Computed values

## antiferrodistortive SrTiO3, silver substitutional on titanium (Ag_{Ti}), substitution level 1/8
optB86b-vdW results
remark: doubtful: it includes the strain energy of another functional's geometry
energy of substitution: 11.03 eV